Calculated properties

When monoclinic Cu2Se3Ti in C2/m (keeping the Cu2HfSe3 lattice) is calculated with r²SCAN, the mean distance to the nearest neighbour is 2.418 Å and the mean distance from the Ti site to its 9 nearest neighbours is 2.741 Å.

When In2Ga4NP4As in P1 (+1% biaxial strain in the (100) plane, other dimensions held) is calculated with HSE, the mean distance to the nearest neighbour is 2.247 Å, the shortest distance from As to its first shell of neighbours is 2.416 Å and the longest distance from As to its first shell of neighbours is 2.652 Å.